Calculated properties

Task: estimate the r2SCAN on HSE06 geometries result for Ag replacing Zn next to Mg replacing Zn in zincite (zinc(II) oxide) (q = 0, S = 1/2, approximately C1 symmetry).
Answer: net spin on all the Ag atoms 0.37 electrons, net spin on all the Mg atoms 0.00 electrons, net spin on all the O atoms 0.58 electrons and net spin on all the Zn atoms 0.05 electrons

Task: estimate the r2SCAN+rVV10 result for a Ga dangling bond back-bonded to three N atoms near the Al2SiO5/GaN(0001) interface (0.9 Å into the GaN from interface 1, the Ga face, (0001), of GaN against Al2SiO5, total charge 0, reaction: Ga-H + H′2 → Ga-H′ + HH′) (remark: one path at one site in one model; not checked against measurements).
Answer: energy of the initial state relative to the neutral passivated site alone and H2 in the gas 0.86 eV, energy of the transition state relative to the neutral passivated site alone and H2 in the gas 1.79 eV and energy of the final state relative to the neutral passivated site alone and H2 in the gas 1.13 eV

Task: estimate the harmonic transition-state theory on r2SCAN+rVV10//rev-vdW-DF2 result for the reaction Ru(cymene)(chd)* → Ru(cyclo[C(C(CH3)2)CHCHC(CH3)CHCH])(chd)* + H* on Ru(0001) precovered with 7.5 O per nm² (1.59 nm² cell, chd: 1,3-cyclohexadiene, cymene: p-cymene) (remark: the same calculation in rev-vdW-DF2 missed its lab check on clean surfaces' barriers; any barrier to entering the layer is left out; may be too fast, as any rise to the separated fragments isn't counted).
Answer: log10 of the reaction probability per collision from the gas (300 °C, if the layer doesn't block it) 0.0

Q: What does optB88-vdW on rev-vdW-DF2 geometries give for an ordered monolayer of the carboxylic acid C12H24O3 (R-COOH → RCOO* + ½ H2, R = 11-hydroxyundecyl) on bare RuAl(110) (remark: not checked against measurements; r2SCAN+rVV10's magnetism here may be an artefact; a small difference, which magnifies errors)?
A: The reaction energy per added molecule (on going from 3.19 to 3.99 per nm², negative if favourable) is -2.9 eV and the reaction energy per added molecule (on going from 3.99 to 5.32 per nm², negative if favourable) is -3.8 eV.

Q: What does r2SCAN give for a Zn atom (bonded to 4 O; 3.46 Å from the defect) at an O vacancy holding one H (charge +1; as H on metal; the missing O was bonded to 1 In, 1 Ga and 2 Zn; nearest metals Zn at 1.8 Å, Zn at 1.9 Å, In at 2.2 Å, Ga at 2.3 Å and Zn at 3.4 Å) in amorphous In-Ga-Zn oxide (In:Ga:Zn = 2:1:3) (remark: not checked against measurements; a learned potential made the glass; without the cell's charged background, about 0.2 eV higher per unit of positive charge; with the core hole its sign may differ)?
A: The initial-state Zn 1s binding-energy shift (relative to its element's mean in the defect-free film) is -0.19 eV and the initial-state Zn 1s binding-energy shift (relative to the same atom without the defect) is 0.04 eV.

Q: What does r2SCAN give for H_i in a-In-Si-O (In:Si = 14:1) (152-atom cell, configuration 4) (remark: a learned potential made the glass; the activation energy is too high, to judge by measurements on In-Ga-Zn oxides)?
A: The long-range migration barrier from the deepest site (charge +1) is 1.14 eV.

Task: estimate the DD-RSH-CAM result for Cr replacing Zn in ordered Mg0.125Zn0.875Se (space group F-43m) (ordered compound, not a random alloy, Wyckoff site 4b, 4 × Se at d_avg = 2.47 Å) (remark: this method missed its lab check).
Answer: highest stable charge 1 e and lowest stable charge -1 e

Q: What does r2SCAN give for a Ga atom (bonded to 4 O; 3.59 Å from the defect) at an O vacancy holding one H (charge +1; as H on metal; the missing O was bonded to 3 In and 1 Ga; nearest metals Ga at 1.8 Å, In at 2.2 Å, In at 2.3 Å, In at 2.8 Å and Ga at 3.4 Å) in amorphous oxide of In and Ga in the atomic ratio 3:1 (remark: such values missed their lab check; a learned potential made the glass)?
A: The quadrupole coupling C_Q of ⁷¹Ga is -8.9 MHz and the field-gradient asymmetry η is 0.86.

Task: estimate the LAK on r2SCAN geometries result for an O atom (bonded to 3 In and 1 Zn; 2.77 Å from the defect) at an O vacancy holding one H (charge +1; as H on metal; the missing O was bonded to 2 In, 1 Ga and 1 Zn; nearest metals Ga at 1.6 Å, Zn at 2.1 Å, In at 2.4 Å, In at 2.5 Å and Ga at 3.2 Å) in amorphous In-Ga-Zn oxide (In:Ga:Zn = 4:1:1) (remark: such values missed their lab check; a learned potential made the glass).
Answer: quadrupole coupling C_Q of ¹⁷O 3.50 MHz

Task: estimate the optB88-vdW//rev-vdW-DF2 result for Mo(C6H6)2 on the (110) surface of molybdenum (remark: the same calculation in rev-vdW-DF2 missed its lab check on binding energies).
Answer: harmonic free energy of adsorption at 10 Pa (400 °C) -0.21 eV

Q: What does ωB97M(2) with measured sublimation enthalpies give for the reaction Pt(acac)2(g) + 8 O2(g) → Pt(s) + 10 CO2(g) + 7 H2(g) (acac: acetylacetonate) (remark: the same calculation in ωB97M-V missed its lab check)?
A: The reaction enthalpy at 298 K is -33.70 eV.

Q: What does r2SCAN+rVV10 give for polar Pca2₁ Hf0.25Zr0.75O2 containing La on 6.25% of cation sites together with compensating O-site vacancies on 1.56% of O sites (fully relaxed Zr23Hf7La2O63 supercell, one special quasi-random structure)?
A: The effective coordination number of La is 6.6, the mean bond length of La is 2.395 Å, the effective coordination number of Zr is 6.6, the mean bond length of Zr is 2.145 Å, the effective coordination number of Hf is 6.6 and the mean bond length of Hf is 2.127 Å.

Q: What does ωB97X-D3(BJ) give for the vapor-phase conversion of SiCl(CH3)3 and CH3 into SiCl(CH2)(CH3)2 and CH4 by an abstraction mechanism?
A: The C-H distance (new bond in the second product) is 1.10 Å, the C-H Mayer bond order (new bond in the second product) is 1.00 and the Hirshfeld charge on the C in the second product is -0.17 e.

Task: estimate the rev-vdW-DF2 result for atomic H on the Mo/Si-terminated tetragonal MoSi2(110) surface (H areal density 1.9 nm⁻², minimum-energy site) (remark: this method missed its lab check on pure metals).
Answer: adsorption energy (H taken from gaseous ½ H2, negative if exothermic) -0.29 eV

Q: What does HSE06-D3(BJ)//r2SCAN+rVV10 give for the reaction O-SnBr3* + H2O → O-SnBr2(OH)* + HBr (co-reactant's ligand exchange; following O-H* + SnBr4 → O-SnBr3* + HBr; the grafted Sn is bonded to three O of the surface) on amorphous InGaZnO4 with 6.9×10¹⁴ OH/cm² (1.16 nm² supercell) (remark: not checked against measurements; one patch of a glass that a learned potential made; other bonds change too)?
A: The reaction energy (from the separated reactants to the separated products) is 1.00 eV, the reaction energy (from the separated reactants to the adsorbed products, before desorption) is 0.55 eV and the desorption energy of the gaseous product is 0.45 eV.

Q: What does transition-state theory on rev-vdW-DF2//r2SCAN+rVV10 give for the reaction O-H* + WF6 → O-WF5* + HF (first ligand exchange) on hydroxylated HfO2(-111) of the monoclinic phase, with 2.3 terminal and 2.3 bridging OH groups and 2.3 H2O per nm² (cell area 1.31 nm²) (remark: r2SCAN+rVV10 missed its lab check on barriers; a higher saddle may lie on the way; the products lie above the transition state)?
A: The log10 of the rate constant of crossing the barrier in s⁻¹ (from the adsorbed state, 100 °C) is -0.2, the log10 of the rate constant of crossing the barrier in s⁻¹ (from the adsorbed state, 200 °C) is 2.7, the log10 of the rate constant of crossing the barrier in s⁻¹ (from the adsorbed state, 300 °C) is 4.5 and the log10 of the rate constant of crossing the barrier in s⁻¹ (from the adsorbed state, 400 °C) is 5.8.

Task: estimate the HSE06 on r2SCAN geometries result for an O atom (bonded to 2 In and 1 Zn; to 2 In and 2 Zn without the defect; 2.73 Å from the defect) at an O vacancy holding one H (charge -1; as H on metal; the missing O was bonded to 4 In; nearest metals In at 1.7 Å, In at 2.4 Å, In at 2.4 Å, In at 2.8 Å and Zn at 3.4 Å) in amorphous oxide of In and Zn in the atomic ratio 5:1 (remark: such values missed their lab check; a learned potential made the glass; metals trap two of the electrons, and in HSE06 such forms are almost never as stable as charge +1).
Answer: quadrupole coupling C_Q of ¹⁷O 4.22 MHz

Q: What does HSE06 on r2SCAN+rVV10 geometries give for Li/B co-doped rocksalt ZnO with 8.33% Li and 8.33% B on the cation sites (fully relaxed Zn40Li4B4O48 supercell, one special quasi-random structure) (remark: this method missed its lab check)?
A: The calculated band gap (counting any defect levels) is 3.07 eV.

Task: estimate the PBEsol on HSE06 geometries result for C replacing O in tetragonal rutile stannic oxide (charge +3, spin 1/2, about C1 symmetry, nucleus: O with 3 Sn at 2.03 to 2.12 Å, 2.75 Å from the atom with the most spin) (remark: this charge is never the stable one; a lower, rearranged state exists).
Answer: isotropic ¹⁷O hyperfine coupling a -20.0 MHz, axial ¹⁷O hyperfine coupling b (A∥ = a + 2b) -9.94 MHz, quadrupole coupling eQVzz/h of ¹⁷O 6.29 MHz and net spin on the atom (in its Voronoi cell) 0.062 electrons

Task: estimate the r2SCAN on HSE06 geometries result for Co replacing Ti in tetragonal STO (charge +1, spin 1, about C1 symmetry, nucleus: Ti with 6 O at 1.84 to 2.11 Å, 3.96 Å from the atom with the most spin) (remark: a lower, rearranged state exists; some of the distortion may be the host's own).
Answer: net spin on the atom (in its Voronoi cell) -0.001 electrons

Q: What does ωB97X-D3(BJ) give for the gas-phase ligand exchange Sc(Me-amd)Cp2 + SiH3N(CH3)2 → Sc(N(CH3)2)Cp2 + SiH3N(C(CH3)(NCH3))(CH3) (Me-amd: N,N'-dimethylacetamidinate)?
A: The transition-state entropy at 298 K and 1 bar (relative to the separated reactants, singlet path, step 2 of 2) is -243.5 J/(mol K) and the zero-point contribution to the transition-state enthalpy (relative to the separated reactants, singlet path, step 2 of 2) is 12.1 kJ/mol.

Task: estimate the ωB97X-D3(BJ) result for the ligand-exchange pathway from WO2Cl2 + SiH2Cl2 to WH(O)2Cl + SiHCl3 in the gas phase.
Answer: activation entropy at 298 K and 1 bar (from separated reactants, singlet path) -172.7 J/(mol K) and zero-point contribution to the activation enthalpy (from separated reactants, singlet path) 4.4 kJ/mol

Q: What does r2SCAN on HSE06 geometries give for antisite Si on the N sublattice next to Ti replacing Si in β-silicon nitride (charge +3, spin 1, on the N site with 3 Si at a mean 1.74 Å, about Cs symmetry, nucleus: Si with 4 N at 1.72 to 1.78 Å, 3.99 Å from the atom with the most spin, mean of 2 alike) (remark: the isotropic part lacks core polarization)?
A: The isotropic ²⁹Si hyperfine coupling a is -5.82 MHz and the axial ²⁹Si hyperfine coupling b (A∥ = a + 2b) is -0.50 MHz.

Task: estimate the r2SCAN+rVV10 result for the etch step CF4(g) → CF3 (on 1 O and 1 Zr) + F (on 2 Zr) (CF4 breaking its C-F bond) on bare monoclinic ZrO2(001) (1.07 nm² cell) (remark: the surface is metastable, as it has a lower form).
Answer: zero-point correction to the activation barrier (from the adsorbed state) -0.04 eV, zero-point correction to the transition-state energy (relative to the separated reactants) -0.02 eV, zero-point correction to the adsorption energy before reaction 0.02 eV and zero-point correction to the reaction energy (from the separated reactants to the product) 0.03 eV

Q: What does r2SCAN on r2SCAN+rVV10 geometries give for a C atom (bonded to 2 H, O and C; one of 4 alike) of intact adsorbed Si(OEt)4 on clean NiSi(010) slab (Miller indices referred to the Pnma cell with b shortest) (surface coverage 0.44 nm⁻²) (remark: the thin slab distorts; the surface is metastable, as it has a lower form)?
A: The Bader charge of C (ground state) is 0.46 e, the Bader charge of C (with the core hole, counting its charge) is -0.63 e, the adsorbate's gain of Bader electrons with the core hole (which overstates the charge transfer) is 0.37 and the range of the initial-state C 1s shifts over the like atoms (highest less lowest) is 0.46 eV.

Task: estimate the harmonic transition-state theory on r2SCAN+rVV10//rev-vdW-DF2 result for the reaction C2H5* → CH3* + CH2* on Si-terminated HfSi(210) (axes b < c < a) (remark: the same calculation in rev-vdW-DF2 missed its lab check on barriers).
Answer: log10 of the forward rate constant in s⁻¹ (200 °C) -0.1, log10 of the forward rate constant in s⁻¹ (300 °C) 2.2, log10 of the forward rate constant in s⁻¹ (400 °C) 3.9 and log10 of the backward rate constant in s⁻¹ (300 °C, per site at unit coverages) 0.2

Q: What does LAK on r2SCAN geometries give for an O atom (bonded to 2 In and 1 Ga; 3.54 Å from the defect) at interstitial H (charge +1; as a hydroxyl; nearest metals Ga at 2.4 Å, Ga at 2.5 Å, Ga at 2.5 Å, Zn at 2.6 Å and In at 3.1 Å) in amorphous In-Ga-Zn oxide (In:Ga:Zn = 1:3:2) (remark: such values missed their lab check; a learned potential made the glass)?
A: The quadrupole coupling C_Q of ¹⁷O is 4.46 MHz.

Task: estimate the r2SCAN on r2SCAN+rVV10 geometries result for a C atom (in a molecule with no bond to the surface; bonded to H, O and C) of intact adsorbed benzaldehyde on (101) face of alpha-cristobalite SiO2 with 2.4 O-bound trimethylsilyl groups and 2.4 OH groups per square nanometre (surface coverage 0.61 nm⁻²) (remark: one of several forms of this termination; at best metastable, as a reacted form is lower).
Answer: Bader charge of C (ground state) 0.92 e

Task: estimate the HSE06-D3(BJ)//r2SCAN+rVV10 result for the etch reaction MnCl2(s) + 2 CNCH3(g) → MnCl2(CNCH3)2(g) of periodic bulk crystal of MnCl2 (space group R-3m) (remark: only r2SCAN+rVV10 has a lab check's verdict).
Answer: overall reaction energy per atom removed 0.68 eV

Q: What does transition-state theory on r2SCAN+rVV10 give for the reaction Te(C2H5)2(g) → TeC2H5* + C2H5* (dissociative adsorption; TeC2H5 goes to the In atom and C2H5 to the As atom) at two bonded surface atoms (bare In and bare As) on adsorbate-free InAs(110) (1.57 nm² supercell) (remark: this method missed its lab check on barriers)?
A: The log10 of the rate constant of crossing the barrier in s⁻¹ (from the adsorbed state, 400 °C) is 0.2, the log10 of the rate constant of crossing the barrier in s⁻¹ (from the adsorbed state, 550 °C) is 2.7 and the log10 of the rate constant of crossing the barrier in s⁻¹ (from the adsorbed state, 700 °C) is 4.4.

Q: What does r2SCAN give for Si replacing In next to Ti replacing In in bixbyite indium(III) oxide (charge +2, C1 symmetry, local vibrational mode: the 5th highest of 5 found about its light atoms) (remark: its lab check passed, but had no case like this)?
A: The harmonic wavenumber is 686 cm-1, the harmonic wavenumber (³⁰Si in place of ²⁸Si at the defect's Si) is 684 cm-1 and the harmonic wavenumber (¹⁸O in place of ¹⁶O at a nearby O) is 672 cm-1.

Task: estimate the LC-ωPBE-D3(BJ)/SMD//B3LYP-D4 result for the cleavage of the Si–N bond in the silicon nitride model cluster Si(NHSiH3)F2-NHSiH3 by aqueous HF2⁻ in the presence of NH4⁺ (1 M pre-complexed etchant, +3 explicit H2O, associative route) (remark: this method missed its lab check).
Answer: Gibbs energy of the third intermediate relative to the separated reactants (adduct, 25 °C) -27.3 kJ/mol, Gibbs energy of the fourth intermediate relative to the separated reactants (adduct, 25 °C) -28.5 kJ/mol, Gibbs energy of the fourth transition state relative to the separated reactants (Si-N breaks, 25 °C) -10.0 kJ/mol and Gibbs energy of the product complex relative to the separated reactants (25 °C) -34.3 kJ/mol